{"formula": "ZrNiSe5", "sg": "Pmn21, No. 31", "xc": "r2SCAN+rVV10", "net spin moment [μB per atom]": 0.00}